formula, system, method, remark, quadrupole coupling C_Q of ⁷¹Ga [MHz]
amorphous Ga-Zn oxide (Ga:Zn = 5:1), "Ga atom (bonded to 5 O; 3.21 Å from the defect) at an O vacancy (charge +2; the missing O was bonded to 2 Ga and 1 Zn; nearest metals Zn at 2.1 Å, Ga at 2.4 Å, Ga at 2.6 Å, Ga at 2.9 Å and Ga at 3.2 Å)", LAK on r²SCAN geometries, such values missed their lab check; a learned potential made the glass, 13.0
a-InGaO (In:Ga = 1:2), "Ga atom (bonded to 5 O at 1.89 to 1.97 Å), pristine, quenched model 3", LAK on r²SCAN geometries, such values missed their lab check; a learned potential made the glass, -9.8
a-InGaO (In:Ga = 1:5), "Ga atom (bonded to 4 O; 2.29 Å from the defect) at an O vacancy (charge +2; the missing O was bonded to 3 Ga; nearest metals Ga at 2.1 Å, Ga at 2.3 Å, Ga at 2.7 Å, Ga at 2.7 Å and Ga at 3.8 Å)", LAK on r²SCAN geometries, "such values missed their lab check; a learned potential made the glass; the sign means little, as η is near 1", 26.5